## AuBaO$_2$ (space group R$\bar{3}$m), (10$\bar{1}$0) face, 10.9 Å thick
GGA-PBEsol results
density of states within about 0.2 eV of the Fermi level: 1.487 states/eV per atom

## Ni$_2$Si$_4$Zr$_3$ (space group C2/m), (110) face, 10.8 Å thick
r²SCAN results
density of states within about 0.2 eV of the Fermi level: 0.372 states/eV per atom

## AuNb$_3$ (space group P4/mmm), (110) face, 4.8 Å thick
r²SCAN results
remark: doubtful
density of states within about 0.2 eV of the Fermi level: 1.066 states/eV per atom

## TiNbSi (space group P-62m)
HSE results
density of states within about 0.2 eV of the Fermi level: 0.442 states/eV per atom

## CrW (space group Pm$\bar{3}$m), (110) face, 6.4 Å thick
GGA-PBEsol results
density of states within about 0.2 eV of the Fermi level: 1.118 states/eV per atom

## Hf2Ta2C3 (space group C2/m), (001) surface, 15.9 Å film
r2SCAN+SOC results
density of states within about 0.2 eV of the Fermi level: 0.348 states/eV per atom

## InIr (space group C2/m), (010) face, 8.9 Å thick
HSE results
density of states within about 0.2 eV of the Fermi level: 0.508 states/eV per atom

## Ca$_3$Y (space group P4/nmm), (100) face, 9.4 Å thick
GGA-PBEsol results
density of states within about 0.2 eV of the Fermi level: 1.546 states/eV per atom

## UWC2 (space group Pnma), (001) surface, 16.5 Å film
r2SCAN+D3(BJ) results
density of states within about 0.2 eV of the Fermi level: 0.875 states/eV per atom

## HfZr2MoC4 (space group R3m)
BLYP results
density of states within about 0.2 eV of the Fermi level: 0.249 states/eV per atom

## CHf$_2$Sn (space group R3m), (11$\bar{2}$0) face, 9.9 Å thick
r²SCAN results
density of states within about 0.2 eV of the Fermi level: 0.519 states/eV per atom

## Sc2NiAl4Ge2 (space group I4/mmm), (101) surface, 7.8 Å film
HSEsol results
remark: doubtful
density of states within about 0.2 eV of the Fermi level: 0.306 states/eV per atom

## PtRuScSn (space group I$\bar{4}$m2)
HISS results
density of states within about 0.2 eV of the Fermi level: 0.199 states/eV per atom
mean Fermi velocity: 9.965 10⁵ m/s

## Al$_2$CNTa$_4$ (space group P$\bar{3}$m1), (11$\bar{2}$0) face, 7.5 Å thick
GGA-PBEsol results
density of states within about 0.2 eV of the Fermi level: 0.602 states/eV per atom

## CsCl-type NpAs (space group Pm-3m)
PBEsol+SOC results
density of states within about 0.2 eV of the Fermi level: 2.219 states/eV per atom
largest spin moment on one atom: 3.420 μB
largest orbital moment on one atom, in size: 2.557 μB
experiment: NpAs (Fm-3m): ordered moment 2.5 μB (for Np, 4.2 K)

## MgEr2 (space group I4/mmm)
LDA+U results
density of states within about 0.2 eV of the Fermi level: 1.985 states/eV per atom
mean Fermi velocity: 1.261 10⁵ m/s
spin polarisation near the Fermi level: -61.16 %
largest spin moment on one atom: 2.256 μB

## GaMgPd (space group Pnma), (010) face, 6.3 Å thick
HSE results
remark: doubtful
density of states within about 0.2 eV of the Fermi level: 0.303 states/eV per atom

## LaPd2Sn2 (space group C2/m)
v2-sregTM results
density of states within about 0.2 eV of the Fermi level: 0.528 states/eV per atom

## Ir$_2$Rh$_3$ (space group P2$_1$/m), (010) face, 3.8 Å thick
HISS+SOC results
density of states within about 0.2 eV of the Fermi level: 0.929 states/eV per atom

## RhSr$_2$ (space group Fm$\bar{3}$m), (311) face, 10.9 Å thick
HSE results
remark: doubtful: the cells may differ in a second way, such as a distortion that only some of them made, so their differences needn't come from the stated change
density of states within about 0.2 eV of the Fermi level: 0.548 states/eV per atom

## 4Hb-tantalum disulfide, nanosheet, 3-layer
LDA results
density of states within about 0.2 eV of the Fermi level: 0.561 states/eV per atom

## AgCuLaY (space group F$\bar{4}$3m)
HSE results
density of states within about 0.2 eV of the Fermi level: 0.584 states/eV per atom
mean Fermi velocity: 4.882 10⁵ m/s

## Al (space group R-3m), (11-20) surface, 11.4 Å film
GGA-PBEsol results
remark: doubtful
density of states within about 0.2 eV of the Fermi level: 0.408 states/eV per atom

## InPd$_2$Zr, thin film exposing the (110) face, thickness t ≈ 9 Å
GGA-PBEsol results
density of states within about 0.2 eV of the Fermi level: 0.703 states/eV per atom